{"formula": "Cd4MnS5", "sg": "R3m", "xc": "r²SCAN", "shear modulus of elasticity [GPa]": 17, "Young modulus [GPa]": 47}
{"formula": "strontium calcium aluminum oxide SrCaAl₄O₈", "sg": "P2₁", "xc": "r²SCAN", "V/N [Å3/atom]": 13.1}
{"formula": "lanthanum zinc oxide La₄Zn₂O", "sg": "I4/mmm", "case": "(001) surface", "xc": "r²SCAN", "surface energy γ [J/m²]": 0.76}
{"formula": "LuPtIn intermetallic", "sg": "P6̄2m", "xc": "r²SCAN", "shear modulus of elasticity [GPa]": 40, "Young modulus [GPa]": 108}
{"formula": "K₂GeOS₂ (111̄)", "sg": "C2/m", "xc": "r²SCAN", "surface energy γ [J/m²]": 0.23}
{"formula": "Gd3TcO7", "sg": "Cmcm", "xc": "r²SCAN", "remark": "the magnetic order is undecided", "maximum on-site magnetic moment [μB]": 6.87, "saturation magnetic polarisation Js [T]": 0.00, "energy change from FM to the most stable non-FM ordering [meV per magnetic atom]": -9}
{"formula": "Sc₂Pt₅Al intermetallic", "sg": "Pbam", "xc": "r²SCAN", "V/N [Å3/atom]": 15.8}
{"formula": "NiWO4", "sg": "P2/c", "xc": "a test of r2SCAN+U's magnetic order (no splitting calculated)", "remark": "not an altermagnet", "average altermagnetic spin splitting (HSE06) [eV]": 0.000}
{"formula": "Co2WAl", "sg": "Fm-3m", "xc": "the RPA on formation and cohesion (on r2SCAN's orbitals)", "cohesive energy E_coh from ACFDT-RPA [eV per atom]": 5.10}
{"formula": "LaAsTe₃", "sg": "Pna2₁", "xc": "r²SCAN", "net spin moment [μB per atom]": 0.00}
{"formula": "thulium titanium germanide TmTiGe", "sg": "P4/nmm", "case": "(001) surface", "xc": "r²SCAN", "work function Φ [eV]": 2.80}
{"formula": "Hf3GaC2", "sg": "P63/mmc", "xc": "r²SCAN", "incompressibility [GPa]": 170}
{"formula": "lithium manganese iron oxide LiMnFeO₄", "sg": "Imma", "case": "(011) surface", "xc": "r2SCAN+U", "surface energy γ [J/m²]": 1.42}
{"formula": "Fe5Ni7", "sg": "C2/m", "case": "(31-2) surface", "xc": "r²SCAN", "surface energy γ [J/m²]": 2.23}
{"formula": "Y₃Fe₄Al₂ intermetallic", "sg": "P1̄", "xc": "r²SCAN", "formation energy per atom [eV per atom]": -0.17}
{"formula": "ZrMn₆Ga₂Sn₄ intermetallic", "sg": "P6/mmm", "xc": "r²SCAN", "incompressibility [GPa]": 82}
{"formula": "rubidium tin telluride Rb₂SnTe₅", "sg": "I4/mcm", "xc": "the Wannier-Mott model (on r2SCAN's masses and permittivity)", "remark": "by the Wannier-Mott model", "calculated exciton binding energy included in the optical gap [eV]": 0.02}
{"formula": "CeCuIn", "sg": "P-62m", "xc": "r²SCAN", "V/N [Å3/atom]": 22.7}
{"formula": "Y₃Ni₆Ga₂ intermetallic", "sg": "Im3̄m", "xc": "r²SCAN", "formation energy per atom [eV per atom]": -0.52}
{"formula": "Zr2S3", "sg": "C2/m", "xc": "r²SCAN", "V/N [Å3/atom]": 20.5}
{"formula": "calcium vanadium oxide CaVO₂", "sg": "R3̄m", "xc": "r2SCANh", "V/N [Å3/atom]": 11.5}
{"formula": "FeCo6", "sg": "R-3", "xc": "r²SCAN", "ρ_calc [g/cm3]": 8.88, "energy relative to competing phases [meV/atom]": 59, "atomization energy per atom [eV per atom]": 4.72, "total DOS at the Fermi energy [per eV per atom]": 0.73}
{"formula": "Ti2Mn3Si", "sg": "P63/mmc", "xc": "r²SCAN", "shear modulus of elasticity [GPa]": 105, "Young modulus [GPa]": 237}
{"formula": "K₂Ga₃ intermetallic", "sg": "I4/mmm", "xc": "r²SCAN", "formation energy per atom [eV per atom]": -0.24}